DFT results

Within PBE0, cubic Na$_{2}$S is found to have a theoretical VBM–CBM gap of 4.12 eV.
wurtzite MgTe in P63mc (-3.6% biaxial strain in the (0001) plane, other dimensions held) was studied in GGA-PBEsol, where its lowest ω$_{opt}$(Γ) (< 0 if imaginary) equals 25.73 cm-1 and its mean electronic dielectric constant ε$_{∞}$ equals 5.636.
Within revTPSS, TiZrCN in P4/mmm, no. 123 (+1.5% [100] uniaxial strain) is found to have an atomic volume of 11.4 Å3/atom.
Zn2Sc2S5 in P-3m1 was studied in PBE+D3(BJ), where its mass per unit volume equals 3.803 g/cm^3, its avg. NN distance r$_{NN}$ equals 2.494 Å, its a equals 3.635 Å, its unit cell dimension c equals 14.54 Å and its avg. NN distance at the Sc site (3 neighbors) equals 2.449 Å.
VAlO$_{3}$ in R-3, no. 148 ((0001) biaxial strain, ε = -3%) was studied in GGA-PBEsol, where its out-of-plane strain normal to (0001) equals 2.434 %.
Within rVV10, Sn4C9Si3 in P3m1 (+2.4% biaxial strain in the (0001) plane, other dimensions held) is found to have an avg. NN distance r$_{NN}$ of 1.892 Å, a distance from silicon to the closest atom in its first coordination shell of 1.873 Å and a longest Si bond length in the first coordination shell of 1.945 Å.
Within HSE03, PbTiO2S in Amm2 (at 8 GPa) is found to have a theoretical minimum direct energy gap of 1.484 eV.
Within MACE-MPA-0+D3(BJ) (machine-learned potential), Cs$_{2}$TaNbO$_{6}$ in P4/mmm, no. 123 is found to have an incompressibility of 170 GPa.
Within optB88-vdW, WO$_{2}$ in P6$_{3}$/mmc, no. 194 (remark: without LO-TO splitting) is found to have an ω$_{max}$(Γ) of 726 cm-1.
BaPbSn$_{2}$O$_{6}$ in P4/mmm, no. 123 was studied in GGA-PBEsol, where its theoretical minimum direct energy gap equals 1.328 eV.
RuNi$_{3}$Si$_{8}$ in Cmmm, no. 65 was studied in rev-vdW-DF2 (remark: doubtful: it includes the strain energy of another functional's geometry), where its enthalpy of formation equals -0.33 eV/atom.
Zn5SSe3Te in Imm2 (+0.8% biaxial strain in the (001) plane) was studied in RPBE, where its atomic volume equals 26.1 Å3/atom.
Within MACE-MPA-0+D3(BJ) (machine-learned potential), InGaS$_{2}$ in P-6m2, no. 187 (remark: without LO-TO splitting) is found to have an ω$_{max}$(Γ) of 329 cm-1.
Zr$_{2}$SiN$_{4}$ in Imma, no. 74 was studied in MACE-MPA-0 (machine-learned potential), where its incompressibility equals 182 GPa.
PbCuHfO$_{4}$ in I4mm, no. 107 was studied in MACE-MPA-0 (machine-learned potential) (remark: without LO-TO splitting), where its ω$_{max}$(Γ) equals 649 cm-1.
Within GGA-PBEsol, HfNb3S8 in Cmmm is found to have an electronic DOS in a window of about ±0.4 eV centered on the Fermi energy of 0.517 states/eV per atom.